Task: estimate the r²SCAN result for monoclinic Co2Rh2IrPt2 (C2/m, No. 12).
Answer: net magnetic moment μ 0.89 μB/atom